Computed values

harmonic transition-state theory on r2SCAN+rVV10//rev-vdW-DF2 gives CHNH* → CH* + NH* on Co/Si-terminated CoSi₂(110) (remark: the same calculation in rev-vdW-DF2 missed its lab check on barriers) a base-10 logarithm of the forward reaction rate constant in s⁻¹ at 200 °C of 3.6, a base-10 logarithm of the forward reaction rate constant in s⁻¹ at 300 °C of 5.2, a base-10 logarithm of the forward reaction rate constant in s⁻¹ at 400 °C of 6.4 and a log10 of the reverse rate constant in s⁻¹ at 300 °C, per site at unit coverages of -2.6. harmonic transition-state theory on RPBE//rev-vdW-DF2 predicts that CH₃CH₂CH₂CH₃* dissociation to CH₃CH₂CH₂CH₂* + H* at the (0001) surface of ruthenium (remark: the reactant is unbound in this method, so this means little) has a base-10 logarithm of the forward reaction rate constant in s⁻¹ at 200 °C of 4.5, a base-10 logarithm of the forward reaction rate constant in s⁻¹ at 300 °C of 5.9 and a base-10 logarithm of the forward reaction rate constant in s⁻¹ at 400 °C of 6.9. harmonic transition-state theory on optB88-vdW//rev-vdW-DF2 gives the reaction Al(acac)Cl* → Al(acac)* + Cl* on Al-terminated θ-CuAl2(001) (acac: acetylacetonate) (remark: the same calculation in rev-vdW-DF2 missed its lab check on barriers; the surface itself rearranges) a base-10 logarithm of the forward reaction rate constant in s⁻¹ at 200 °C of 2.5, a base-10 logarithm of the forward reaction rate constant in s⁻¹ at 300 °C of 4.4, a base-10 logarithm of the forward reaction rate constant in s⁻¹ at 400 °C of 5.7 and a log10 of the reverse rate constant in s⁻¹ at 300 °C, per site at unit coverages of 10.2. harmonic transition-state theory on RPBE//rev-vdW-DF2 predicts that the reaction Al(CH3)3Cl* + Rh(CO)2* → Al(CH3)2Cl* + Rh(CH3)(CO)2* on Rh(111) (remark: a pose with a barely broken bond is lower; the barrier may be too low, as DFT didn't follow the whole path; only an estimate, as no saddle converged) has a log10(k_f/s⁻¹) at 200 °C, per site at unit coverages of 9.0, a log10(k_f/s⁻¹) at 300 °C, per site at unit coverages of 9.6 and a log10(k_f/s⁻¹) at 400 °C, per site at unit coverages of 10.0. harmonic transition-state theory on RPBE//rev-vdW-DF2 predicts that dissociation of adsorbed CH₃CH₂CH₂ into CH₃CH₂CH* and H* on Si-terminated t-MoSi₂(112) (tetragonal) (remark: the barrier may be too low, as DFT didn't follow the whole path) has a base-10 logarithm of the forward reaction rate constant in s⁻¹ at 200 °C of -2.9, a base-10 logarithm of the forward reaction rate constant in s⁻¹ at 300 °C of -0.2, a base-10 logarithm of the forward reaction rate constant in s⁻¹ at 400 °C of 1.8 and a log10 of the reverse rate constant in s⁻¹ at 300 °C, per site at unit coverages of 3.6. harmonic transition-state theory on optB88-vdW//rev-vdW-DF2 gives the reaction Mo((CH3)3CNH)((CH3)3CN)(NH2)* + H* → Mo((CH3)3CN)(NH2)* + (CH3)3CNH2* on Mo/N-terminated β-Mo2N(001) (remark: the same calculation in rev-vdW-DF2 missed its lab check on barriers; the program warned about an electronic state; the saddle is only one stage's, and another may be higher; DFT didn't follow the whole path) a log10(k_f/s⁻¹) at 200 °C, per site at unit coverages of -9.0, a log10(k_f/s⁻¹) at 300 °C, per site at unit coverages of -5.1, a log10(k_f/s⁻¹) at 400 °C, per site at unit coverages of -2.3 and a log10 of the reverse rate constant in s⁻¹ at 300 °C, per site at unit coverages of -4.0. harmonic transition-state theory on optB88-vdW//rev-vdW-DF2 predicts that CHNH₂* → NH₂* + CH* on N/Ti-terminated TiN(100) (remark: the same calculation in rev-vdW-DF2 missed its lab check on barriers) has a base-10 logarithm of the forward reaction rate constant in s⁻¹ at 200 °C of 5.0, a base-10 logarithm of the forward reaction rate constant in s⁻¹ at 300 °C of 6.6, a base-10 logarithm of the forward reaction rate constant in s⁻¹ at 400 °C of 7.7 and a log10 of the reverse rate constant in s⁻¹ at 300 °C, per site at unit coverages of 5.6. harmonic transition-state theory on RPBE//rev-vdW-DF2 gives C₂H₅* → CH₃CH* + H* on Al/Ni-terminated NiAl(110) a base-10 logarithm of the forward reaction rate constant in s⁻¹ at 200 °C of 3.3, a base-10 logarithm of the forward reaction rate constant in s⁻¹ at 300 °C of 5.0, a base-10 logarithm of the forward reaction rate constant in s⁻¹ at 400 °C of 6.1 and a log10 of the reverse rate constant in s⁻¹ at 300 °C, per site at unit coverages of 9.7. harmonic transition-state theory on r2SCAN+rVV10//rev-vdW-DF2 gives CCHCHCHC(ads) → CHCHC(ads) + CHC(ads) on Al₃Ti(110) with Al termination (remark: the same calculation in rev-vdW-DF2 missed its lab check on barriers) a base-10 logarithm of the forward reaction rate constant in s⁻¹ at 200 °C of 0.0, a base-10 logarithm of the forward reaction rate constant in s⁻¹ at 300 °C of 2.3, a base-10 logarithm of the forward reaction rate constant in s⁻¹ at 400 °C of 3.9 and a log10 of the reverse rate constant in s⁻¹ at 300 °C, per site at unit coverages of 4.9. harmonic transition-state theory on rev-vdW-DF2 predicts that the SiFN(CH₃)₂* → SiN(CH₃)₂* + F* step on the Si-terminated RhSi(011) slab (MnP prototype, axes b < a < c) (remark: this method missed its lab check on barriers) has a base-10 logarithm of the forward reaction rate constant in s⁻¹ at 200 °C of 4.7, a base-10 logarithm of the forward reaction rate constant in s⁻¹ at 300 °C of 6.3, a base-10 logarithm of the forward reaction rate constant in s⁻¹ at 400 °C of 7.5 and a log10 of the reverse rate constant in s⁻¹ at 300 °C, per site at unit coverages of 9.1. harmonic transition-state theory on optB88-vdW//rev-vdW-DF2 predicts that the elementary step CH₃C* + * → CH₂C* + H* on Mo₃Si(110) with Si termination (remark: the same calculation in rev-vdW-DF2 missed its lab check on barriers) has a base-10 logarithm of the forward reaction rate constant in s⁻¹ at 200 °C of 6.9, a base-10 logarithm of the forward reaction rate constant in s⁻¹ at 300 °C of 7.8, a base-10 logarithm of the forward reaction rate constant in s⁻¹ at 400 °C of 8.5 and a log10 of the reverse rate constant in s⁻¹ at 300 °C, per site at unit coverages of 10.7. harmonic transition-state theory on optB88-vdW//rev-vdW-DF2 predicts that the reaction TaCp(CO)4* → Ta(CO)4* + (Cp)* on Al-terminated Al3Ta(110) (remark: the same calculation in rev-vdW-DF2 missed its lab check on barriers) has a base-10 logarithm of the forward reaction rate constant in s⁻¹ at 200 °C of 7.3, a base-10 logarithm of the forward reaction rate constant in s⁻¹ at 300 °C of 8.3, a base-10 logarithm of the forward reaction rate constant in s⁻¹ at 400 °C of 9.1, a log10 of the reverse rate constant in s⁻¹ at 300 °C, per site at unit coverages of -2.0 and a log10 of the reactive sticking coefficient at 300 °C of -2.6. harmonic transition-state theory on optB88-vdW//rev-vdW-DF2 predicts that the reaction Ir(Me-amd)* + H* → Ir* + HMe-amd* on Ir(111) (HMe-amd: N,N'-dimethylacetamidine, Me-amd: N,N'-dimethylacetamidinate) (remark: the same calculation in rev-vdW-DF2 missed its lab check on barriers; the saddle is only one stage's, and another may be higher; DFT didn't follow the whole path) has a log10(k_f/s⁻¹) at 200 °C, per site at unit coverages of -2.5, a log10(k_f/s⁻¹) at 300 °C, per site at unit coverages of -0.1, a log10(k_f/s⁻¹) at 400 °C, per site at unit coverages of 1.6 and a log10 of the reverse rate constant in s⁻¹ at 300 °C, per site at unit coverages of 8.2. harmonic transition-state theory on rev-vdW-DF2 predicts that the reaction Al(CH3CH(CH2)CH3)(acac)* → Al(acac)* + CH3CH(CH2)CH3* on Al-terminated RuAl(100) (acac: acetylacetonate) (remark: this method missed its lab check on barriers) has a base-10 logarithm of the forward reaction rate constant in s⁻¹ at 200 °C of 1.6, a base-10 logarithm of the forward reaction rate constant in s⁻¹ at 300 °C of 3.5, a base-10 logarithm of the forward reaction rate constant in s⁻¹ at 400 °C of 4.9 and a log10 of the reverse rate constant in s⁻¹ at 300 °C, per site at unit coverages of 8.9. harmonic transition-state theory on rev-vdW-DF2 gives the elementary step CHCHO* + O* → CHCO* + OH* on Mo(111) (remark: this method missed its lab check on barriers) a log10(k_f/s⁻¹) at 200 °C, per site at unit coverages of -0.5, a log10(k_f/s⁻¹) at 300 °C, per site at unit coverages of 1.8, a log10(k_f/s⁻¹) at 400 °C, per site at unit coverages of 3.4 and a log10 of the reverse rate constant in s⁻¹ at 300 °C, per site at unit coverages of 2.6. harmonic transition-state theory on r2SCAN+rVV10//rev-vdW-DF2 gives the decomposition of SiHF₂* into SiHF* and F* over Ni/Si-terminated NiSi(010) (lattice constants ordered b < a < c) (remark: the same calculation in rev-vdW-DF2 missed its lab check on barriers) a base-10 logarithm of the forward reaction rate constant in s⁻¹ at 200 °C of 11.3, a base-10 logarithm of the forward reaction rate constant in s⁻¹ at 300 °C of 11.5, a base-10 logarithm of the forward reaction rate constant in s⁻¹ at 400 °C of 11.7 and a log10 of the reverse rate constant in s⁻¹ at 300 °C, per site at unit coverages of 5.6.